First-principles data

compound, system, theory, remark, result
4H-SiC, "platinum dopant on a silicon site, on the hexagonal site of Si, net spin 3 μB at charge -1 and 2 μB at charge -2", HISS + one-dimensional multiphonon theory with HSE06 coupling, "from an extrapolated curve; such values missed their lab check badly, and real capture can be far faster", "σn (direct multiphonon, 300 K, q = -1) 7.5e-18 cm²"
the reaction Ru(cyclo[C(C(CH3)2)CHCHC(CH3)CHCH])(tmm)* → Ru(tmm)* + cyclo[C(C(CH3)2)CHCHC(CH3)CHCH]* on Ru(0001), tmm: trimethylenemethane, r²SCAN+rVV10//rev-vdW-DF2, this method puts whole depositions too far uphill, ΔrE for separately adsorbed species -0.62 eV
"MoOCl4 adsorbed on Si0.5Ge0.5(100)-(2×1), with one H on each dimer atom", "coverage 0.82 per nm², intact", RPBE-D3//r²SCAN+rVV10, "not checked against measurements; the gap nearly closes, so it's sensitive to the cell and method; one random arrangement of the alloy", "electronic adsorption energy ΔE_ads, exothermic negative -0.93 eV"
AlN(0001) with 3/4 ML NH2 and 1/4 ML NH3 on the top-layer Al atoms, "reaction N-H* + MoOF4 → N-MoF4(OH)*, 1.00 nm² cell, gas at 10 Pa", transition-state theory on optB88-vdW//r²SCAN+rVV10, r2SCAN+rVV10 missed its lab check on sticking probabilities; a lower path may exist; includes a surface proton's move; other bonds change too; the polar slab has an unscreened field; with estimated vibrations, log10 of the forward rate constant from the adsorbed state (s⁻¹) at 250 °C 6.7